When Ir4AgCu in #38 (ε = +2.4% along [010], all other strain components zero) is calculated with LDA, the density of states within about 0.2 eV of the Fermi level is 1.296 states/eV per atom.